Simulation summary

With r2SCAN, we obtain for Si: silicon with 2 Sn added and 3 Si removed, structure df6f35 an energy from the start of -0.53 eV.
Calculations on HfO2: polar orthorhombic HfO2 with 2 Si added, and 2 Hf and 1 O removed, in charge state +2, structure 2ee438 with PBEsol yield an energy from the start of -0.81 eV.